Calculated properties

AlNi₃ (Pm3̄m), interstitial hydrogen diffusion, no tunneling by r²SCAN + harmonic transition-state theory (remark: not checked against measurements; run without spin, though r2SCAN would give the crystal moments) => ratio of deuterium's diffusivity to hydrogen's (100 °C) 1.29, ratio of deuterium's diffusivity to hydrogen's (400 °C) 0.93, ratio of deuterium's diffusivity to hydrogen's (800 °C) 0.80
low quartz (O₂Si), Hf(Si)–V(O) center, net spin 0 μB at charge +2 and 1 μB at charge +1, in a metastable form at charge +1 by r2SCAN (remark: it has rearranged away from the named sites; one charge is never the lowest (negative U); an unsure charge correction; one vibration describes it poorly; such values missed their lab check) => Huang Rhys factor (charge +2, from the geometry of charge +1) 59, effective phonon energy (charge +2, along the +2/+1 configuration coordinate) 19 meV, effective phonon energy (charge +1, along the +2/+1 configuration coordinate) 19 meV
gas-phase reaction SnCl3(OiPr) → SnCl2(OiPr) + Cl by ωB97M(2)//PBE0-D3(BJ) => bond dissociation enthalpy at 298 K 356.1 kJ/mol
C (Fd-3m), V migration by the interstitial mechanism, path: the lowest for long-range travel, charge 0 by HSE06 (remark: a rival form or path lies close; the same calculation in r2SCAN missed its lab check) => migration volume (positive if pressure raises the barrier) 0.5 Å³, slope of the migration barrier with tensile biaxial strain in the (001) plane -27 meV/%, slope of the migration barrier with tensile strain under uniaxial stress along [110] (minimum over orientations) -240 meV/%, slope of the migration barrier with tensile strain under uniaxial stress along [110] (maximum over orientations) 213 meV/%
amorphous form of HfF₄, reaction Hf(HCOO)2* + F* + HCOOH(g) → Hf(HCOO)3* + HF(g) at a top Hf atom (originally bonded to 6 F), 1.39 nm² cell by RPBE//r²SCAN+rVV10 (remark: not checked against measurements; one site of one small amorphous model) => reaction energy of the ligand's uptake 0.45 eV
CoSi₂ (Fm3̄m), fluorite-type structure, under a constant hydrostatic pressure of 8 GPa, in shear on (001) along [110], other stresses relaxed, stress and strain counted from the hydrostatic state by r2SCAN (remark: past the first instability in r2SCAN) => true shear stress (at 28% shear strain) 26.4 GPa, true shear stress (at 31.5% shear strain) 29.7 GPa, true shear stress (at 35% shear strain) 32.0 GPa, true shear stress (at 38.5% shear strain) 32.4 GPa, true shear stress (at 42% shear strain) 31.4 GPa
H-saturated Si(100)-2×1 (two H per dimer, one on each Si), band of the antisymmetric Hf-Cl stretch of Cl bonded to Hf (2 modes per cell) at the reacting site after the step Si-H* + HfCl4 → Si-HfCl3* + HCl, 1.2 nm² cell by r²SCAN+rVV10 (remark: not checked against measurements; this method's intensities are noisy on Si and Ge, and weak ones by twofold or more; the product may have lower forms) => infrared intensity (per cell, field normal to the surface) 0.9 km/mol
RuAl(110)/TiN(111)/RuAl(110) sandwich with CsCl-type RuAl and 11 atomic planes of N-terminated rock-salt TiN, listed from the bottom up, matched at 6:10:6 surface cells, strained by up to 1.6%, each crystal's close-packed rows turned from the last one's by 19° then 19° by r2SCAN (remark: an idealized interface) => interlayer spacing (between the TiN and the upper RuAl) 1.66 Å, shortest N-Al distance (between the TiN and the upper RuAl) 1.90 Å, shortest N-Ru distance (between the TiN and the upper RuAl) 1.92 Å, shortest Ti-Al distance (between the TiN and the upper RuAl) 2.89 Å, shortest Ti-Ru distance (between the TiN and the upper RuAl) 2.65 Å
La dopant on the Hf site at the 180° (010) domain wall in orthorhombic Pca2_1 HfO₂, with the tetragonal pattern reversed and the polar layers in register, which is locally Pbca, charge -1, defect at (0, 0, 0) of the non-polar parent's cell, one defect per 53 Å² of wall, wall moving with oxygen staying in its cation tetrahedron by PBEsol on r²SCAN+rVV10 geometries (remark: not checked against measurements; uncorrected for its images' field, which can attract the wall) => barrier for the wall to step through the defect (easier direction) 1.750 eV, barrier for the wall to step through the defect (harder direction) 1.837 eV, highest overall climb for the wall to pass the defect (easier direction) 2.124 eV, highest overall climb for the wall to pass the defect (harder direction) 2.190 eV
fluorite CaF₂, In(Ca), in the growth that favours it most, with chemical potentials relative to the elements of 0 eV for In and -5.21 eV for Ca by r²SCAN with HSE06 band edges (remark: a lower state may be missing; an unsure finite-size correction; not checked against measurements) => formation energy with Fermi level at valence band top (charge -5) 44.65 eV
the gas-phase dissociative ionization e⁻ + HfEt → Hf⁺ + C2H5 + 2 e⁻ by PBE0-D3(BJ)//ωB97X-D3(BJ) (remark: not checked against measurements; an atom's spin-orbit lowering may be too small) => thermochemical threshold energy at 0 K 9.27 eV
Ir(111)-(2×2)-O (θ = 1/4, fcc sites), N atom (in N2; bonded to N, and to Ir of the surface) of reacted N2O (split into N2 (on Ir) and O (on Ir)), coverage 0.98 per nm² by r²SCAN on r²SCAN+rVV10 geometries (remark: other products may be lower) => Bader charge of N (ground state) -0.50 e, Bader charge of N (with the core hole, counting its charge) -0.78 e, adsorbate's gain of Bader electrons with the core hole (which overstates the charge transfer) 0.92
water-induced Ge–Si bond scission in aqueous GeH(SiH₃)(OH)-SiH₃ (a molecular model of SiGe), 3 further explicit waters, in pure water, direct path with no adduct by ωB97M-V/C-PCM//B3LYP-D4 (remark: this method missed its lab check; the change with temperature is unreliable; ωB97M-V's barriers for Ge and SiGe are far above those from measured etch rates) => log10 of the Eyring rate per bond in s⁻¹ (80 °C, in pure water) -14.3, log10 of the Eyring rate per bond in s⁻¹ (160 °C, in pure water) -10.7
CH on I-precovered Rh(111) (4.0 I/nm²), 1.01 nm² cell by rev-vdW-DF2 => net Bader charge on the adsorbate -0.28 e, work function change on adsorption -0.04 eV, highest harmonic wavenumber of the adsorbate 2951 cm-1
reaction RuCp2* → Ru(cyclo[CCHCHCHCH])(Cp)* + H* on Ru(0001) precovered with 1.9 (Cp) per nm², 1.59 nm² cell by harmonic transition-state theory on RPBE//rev-vdW-DF2 (remark: may be too fast, as any rise to the separated fragments isn't counted; the reactant is unbound in this method, so this means little) => log10 of the forward rate constant in s⁻¹ (200 °C) 5.1, log10 of the forward rate constant in s⁻¹ (300 °C) 6.4, log10 of the forward rate constant in s⁻¹ (400 °C) 7.4
gas-phase reaction NH3 + SiH(OSiH3)3 → H2 + Si(NH2)(OSiH3)3, second reactant: a molecular model of a hydride; surface modeled: silica by transition-state theory with Eckart tunneling on ωB97M-V//ωB97X-D3(BJ) (remark: not checked against measurements) => log10 of the reaction probability per collision (100 °C, high-pressure limit) -24.6, log10 of the reaction probability per collision (200 °C, high-pressure limit) -20.4, log10 of the reaction probability per collision (300 °C, high-pressure limit) -17.6, log10 of the reaction probability per collision (400 °C, high-pressure limit) -15.6